Calculated properties

Within r2SCAN with semicore states, a Zn atom (bonded to 4 O at 1.90 to 2.05 Å) in amorphous indium gallium zinc oxide with an atomic ratio of In:Ga:Zn = 2:1:3 (defect-free quenched configuration #2) (remark: such values missed their lab check; a learned potential made the glass) is found to have a quadrupole coupling C_Q of ⁶⁷Zn of -22.9 MHz.

Hf(cyclo[CCHCHCHCH])Cl3 adsorbed on Hf/N-terminated HfN(100) was studied in rev-vdW-DF2, where its net Bader charge on the adsorbate equals -1.40 e, its work function change on adsorption (one adsorbate per 1.03 nm²) equals 0.89 eV and its highest harmonic wavenumber of the adsorbate equals 3096 cm-1.

a free-standing (112) slab of tetragonal (P42/nmc) ZrO<sub>2</sub> with 10 cation layers (Miller indices referred to a 3.6 × 3.6 × 5.2 Å cell, clean surface) was studied in r2SCAN+rVV10 (remark: not checked against measurements), where its surface energy (mean of both faces) equals 1.91 J/m², its energy relative to the bulk monoclinic (P21/c) phase equals 501.2 meV per cation, its energy of the crystal that it was cut from relative to the bulk monoclinic (P21/c) phase equals 60.9 meV per cation and its magnitude of the difference between its faces' vacuum levels equals 0.00 eV.

Within r2SCAN ΔSCF on r2SCAN+rVV10 geometries, a surface Co atom (bonded to 9 Co, and to O of the adsorbate; 0.1 Å above the adsorbate-free surface's top heavy atom; one of 5 alike) beside the adsorbed product of the step MoO2Cl2 → MoOCl2* + O* on bare Co(0001) surface (areal coverage of 1.19 per square nanometer) (remark: its lab check passed, but had no case like this; the product may have lower forms; about the mean of a spin-split line) is found to have a core-level Co 2p3/2 binding-energy shift (relative to the substrate's own line) of 0.07 eV, an initial-state part of the Co 2p3/2 shift (relative to the substrate's own line) of 0.04 eV and a final-state (screening) part of the Co 2p3/2 shift (relative to the substrate's own line) of 0.03 eV.

An In atom (neighbours O at 2.12, 2.13, 2.13, 2.14, 2.34 and 2.61 Å; nearest metal Ga at 3.18 Å) in amorphous indium gallium zinc oxide with an atomic ratio of In:Ga:Zn = 2:2:1 (defect-free quenched configuration #1) was studied in DFT-r2SCAN (remark: not checked against measurements; a learned potential made the glass), where its initial-state In 1s binding-energy shift (relative to its element's mean in the defect-free film) equals 0.23 eV.

The reaction [S]* + AlMe3 → Me* + [S]AlMe2* (AlMe3 = trimethylaluminium) at a full inhibitor layer of butanethiol (bound by BuSH → C4H9* + S* + ½ H2; 2.7 per nm²) on pristine W(110) (1.48 nm² periodic slab model) was studied in optB88-vdW//r2SCAN+rVV10 (remark: not checked against measurements), where its transition-state energy (relative to the separated reactants) equals 0.11 eV, its activation barrier (from the adsorbed state) equals 1.14 eV, its reaction energy (from the separated reactants to the adsorbed products) equals 0.04 eV and its reaction energy (from the separated reactants to the separated products) equals 3.71 eV.

Within r2SCAN ΔSCF on r2SCAN+rVV10 geometries, a C atom (bonded to 2 H, C and Al; C-C 1.54 Å, C-Al 1.98 Å) of intact adsorbed Al(iBu)3 on α-cristobalite SiO<sub>2</sub>(101) surface with 4.9 single silanol groups per nm² (areal coverage of 0.61 per square nanometer) (remark: its lab check passed, but had no case like this) is found to have a core-level C 1s binding energy (from the vacuum level of the adsorbate-free surface, calibrated to one measured line) of 287.98 eV.

An O atom (bonded to 2 Ga and 2 Zn; to 2 Ga and 1 Zn without the defect; 3.12 Å from the defect) at an O vacancy (charge 0; the missing O was bonded to 2 Ga and 1 Zn; nearest metals Zn at 1.6 Å, Ga at 1.6 Å, Ga at 2.7 Å, Zn at 3.7 Å and Ga at 3.7 Å) in a-Ga-Zn-O (cation ratio Ga:Zn = 1:1) was studied in DFT-r2SCAN (remark: such values missed their lab check; a learned potential made the glass), where its quadrupole coupling C_Q of ¹⁷O equals 5.30 MHz and its field-gradient asymmetry η equals 0.36.